| compound | system | theory | remark | result |
|---|---|---|---|---|
| chlorinated rutile TiO2(110), with 2.6 terminal Cl and 2.6 bridging Cl per nm² | etch step *TiCl2 + *O + HF(g) + HF(g) → *TiCl2-F + *O-H + HF(g), where F is shared with Ti (HF splitting its H-F bond over TiCl2 and O, with a second HF as the proton's relay), at a site where one Ti atom starts bonded to O at 1.83, O at 1.84, O at 1.96, O at 2.01, Cl at 2.47, Cl at 2.50 Å, 1.15 nm² cell | ωB97M-V//r²SCAN+rVV10 | not checked against measurements; includes the strain of a crowded layer; sensitive to the slab's thickness | co-adsorption energy of both molecules before reaction (negative if bound) -1.78 eV |
| fluorinated bixbyite Y2O3(111), with 9.3 F per nm² | etch step *YF2 + *O + HF(g) + HF(g) → *YF2-F + *O-H + HF(g) (HF splitting its H-F bond over YF2 and O, with a second HF as the proton's relay), at a site with one Y that starts bonded to O at 2.20, O at 2.22, O at 2.28, O at 2.33, F at 2.29 and F at 2.38 Å, 1.94 nm² cell | HSE06-D3(BJ)//r²SCAN+rVV10 | not checked against measurements; the surface has many forms, and lower ones may exist | co-adsorption energy of the two reactant molecules (negative if bound) -1.22 eV; net energy change from isolated reactants to isolated products -1.53 eV; reaction energy before product desorption (relative to isolated reactants) -2.31 eV; desorption energy E_des of the volatile product 0.78 eV |
| trimethylsilyl-passivated SiO2 (101) surface (α-cristobalite model) with 2.4 ≡Si-O-SiMe3 and 2.4 OH per nm² | etch step (*O)Si(CH3)3 + HF(g) + NH3(g) → (*O)SiF(CH3)2 + CH4(g) + NH3(g) (HF replacing CH3, with NH3 as the proton's relay), 1.63 nm² surface cell | r²SCAN+rVV10 | not checked against measurements; a proton is already shared or passed in the adsorbed state | co-adsorption energy of both molecules before reaction (negative if bound) -1.56 eV |
| β-phase Si3N4 (10-10) surface functionalized with NH2 at 4.5 groups/nm² and NH at 4.5 groups/nm² | etch step (*N)2Si(OH)2 + H2O(g) + H2O(g) → (*N)Si(OH)3 + *NH + H2O(g) (H2O breaking the Si-N back bond, with a second H2O as the proton's relay; once the site has reacted with 1 H2O), 1.32 nm² surface cell | HSE06-D3(BJ)//r²SCAN+rVV10 with a ωB97M-V cluster correction | not checked against measurements | co-adsorption energy of the two reactant molecules (negative if bound) -1.35 eV; net energy change from isolated reactants to isolated products -0.26 eV; reaction energy before product desorption (relative to isolated reactants) -0.72 eV |
| dimerized Ge(100)-(2×1) with one terminal Ge-H bond per dimer atom | etch step (*Ge)2(*GeH)GeH + HF(g) + H2O(g) → (*Ge)2GeHF + *GeH2 + H2O(g) (HF breaking the Ge-Ge dimer bond, with H2O as the proton's relay), 1.28 nm² surface cell | HSE06-D3(BJ)//r²SCAN+rVV10 | not checked against measurements | co-adsorption energy of the two reactant molecules (negative if bound) -0.73 eV |